Formula & Symmetry & Method & Remark & Highest zone-center phonon frequency [cm-1] \\
\hline
monoclinic Ca₂Hf₃O₈ & C2/m & MACE-MPA-0 (machine-learned potential) & without LO-TO splitting & 633 \\